Simulation summary

At the ωB97X-D3(BJ) level, the gas-phase abstraction Pt(CH3)3Cp + Cl → Pt(CH2)(CH3)2Cp + HCl shows a C-H distance (reacting bond in the first reactant) of 1.10 Å, a C-H Mayer bond order (reacting bond in the first reactant) of 0.94, a Hirshfeld charge on the Pt in the first reactant of 0.49 e and a Hirshfeld charge on the C at the reaction site in the first reactant of -0.22 e.
At the DFT-r2SCAN level, an O atom (bonded to 3 Zn; 2.64 Å from the defect) at an O vacancy holding one H (charge -1; as H on metal; the missing O was bonded to 1 Ga and 3 Zn; nearest metals Zn at 1.3 Å, Ga at 1.7 Å, Zn at 2.0 Å, Zn at 2.1 Å and Zn at 3.2 Å) in a-GaZnO (Ga:Zn = 1:2) (remark: not checked against measurements; a learned potential made the glass; it may ionize in a larger cell; metals trap two of the electrons, and in HSE06 such forms are almost never as stable as charge +1; without the cell's charged background, about 0.2 eV higher per unit of positive charge; with the core hole its sign may differ) shows an initial-state O 1s binding-energy shift (relative to its element's mean in the defect-free film) of -0.64 eV and an initial-state O 1s binding-energy shift (relative to the same atom without the defect) of -0.11 eV.
At the rev-vdW-DF2 level, Ru(hfac)2(CO)2 adsorbed on Ru(0001) precovered with 5.0 H per nm² (1.59 nm² cell, hfac: hexafluoroacetylacetonate) (remark: the search may have missed a lower arrangement of the layer) shows a longest C-F bond length within the adsorbate of 1.39 Å.
According to DFT (LDA), polar orthorhombic (Pca21) HfO2 with Gd on 6.25% of the cation sites and compensating vacancies on 1.56% of the O sites ((001) film at +3% biaxial strain, one quasi-random Hf30Gd2O63 cell, lowest unconstrained path found for polarization reversal in 32 formula units) (remark: not checked against measurements; the path passes a structure below both polar states; its saddle is one of uniform reversal) has a switching barrier of 25.2 meV per formula unit.